Simulation summary

DFT (PBE) predicts that erbium cobalt silver boride (ErCoAgB2) in No. 119 has a net magnetization of 0.50 Bohr magnetons per atom.